a free-standing (211) film of 5 cation layers cut from antipolar orthorhombic (Pbca) ZrO2, indexed on a 10.1 × 5.3 × 5.1 Å cell, with 4 × (O replaced by NH) on each face per 91 Å² cell | PBEsol on r2SCAN+rVV10 geometries (remark: not checked against measurements) | surface energy (mean of both faces, relative to the crystal and free NH3 and H2O at 0 K): 1.89 J/m2 | energy relative to the bulk monoclinic (P21/c) phase and free NH3 and H2O at 0 K: 577.2 meV per cation | energy of the crystal that it was cut from relative to the bulk monoclinic (P21/c) phase: 41.0 meV per cation | energy change from the bare film (per O replaced by NH, taking up NH3 and giving off H2O, negative if favorable): 0.986 eV
a free-standing (110) film of 4 cation layers cut from polar orthorhombic (Pca21) Hf0.5Zr0.5O2, polar axis c, Hf and Zr in alternate planes, bare | PBEsol on r2SCAN+rVV10 geometries (remark: not checked against measurements; it may have no barrier to the lower form; only metastable) | surface energy (mean of both faces): 1.51 J/m2 | energy relative to the bulk monoclinic (P21/c) phase: 925.2 meV per cation | magnitude of the difference between its faces' vacuum levels: 0.00 eV
freestanding (001)-oriented film of TiO2 in the α-PbO2 structure (Pbcn, 6 cation layers thick), 2×1 slab supercell, top and bottom each binding 3 H2O per 50 Å² cell, (hkl) in the 4.5 × 5.5 × 4.9 Å setting | LDA on r2SCAN+rVV10 geometries (remark: the same calculation in r2SCAN+rVV10 missed its lab check) | surface energy (mean of both faces, relative to the crystal and free H2O at 0 K): -0.21 J/m2 | energy change from the bare film (per H2O taken up, negative if favorable): -1.719 eV
Pt(553) slab (space group Fm-3m, cubic), unreconstructed (111) vicinal | RPBE on rescaled PBEsol geometries (remark: not checked against measurements) | surface energy: 1.35 J/m2 [measured: Pt (Fm-3m): mean surface energy 2.28 J/m² (polycrystal)]
4-cation-layer rutile (P42/mnm) SnO2(110) slab in vacuum, 2×1 supercell of 43 Å², on each face 1 O sites each replaced by 2 F | r2SCAN+rVV10 (remark: not checked against measurements) | surface energy (mean of both faces, relative to the crystal and free HF and H2O at 0 K): 0.69 J/m2 | energy relative to the bulk rutile (P42/mnm) phase and free HF and H2O at 0 K: 232.4 meV per cation | energy change from the bare film (per O replaced by 2 F, taking up HF and giving off H2O, negative if favorable): -2.207 eV | magnitude of the difference between its faces' vacuum levels: 0.00 eV | change in ionisation energy from the bare film (from the bulk band edge, mean of both faces): 0.80 eV
a free-standing (11-20) film of 10 cation layers cut from wurtzite (P63mc) AlN, with 4 H2O taken up on each face per 27 Å² cell | one-shot HSE06 on r2SCAN+rVV10 orbitals and geometries (remark: the same calculation in r2SCAN+rVV10 missed its lab check) | surface energy (mean of both faces, relative to the crystal and free H2O at 0 K): -2.29 J/m2
a free-standing (110) film of 8 cation layers cut from rutile (P42/mnm) GeO2, bare | r2SCAN on r2SCAN+rVV10 geometries (remark: not checked against measurements) | surface energy (mean of both faces): 1.19 J/m2 | energy relative to the bulk rutile (P42/mnm) phase: 166.3 meV per cation | magnitude of the difference between its faces' vacuum levels: 0.00 eV
freestanding (011)-oriented antipolar Pbca HfO2 thin film with a thickness of 8 cation layers, 6 adsorbed H2O per face per 72 Å² surface unit cell, indices based on a 10.0 × 5.2 × 5.0 Å unit cell | one-shot HSE06 on r2SCAN+rVV10 orbitals and geometries (remark: the same calculation in r2SCAN+rVV10 missed its lab check) | surface energy (mean of both faces, relative to the crystal and free H2O at 0 K): -0.08 J/m2 | energy change from the bare film (per H2O taken up, negative if favorable): -1.393 eV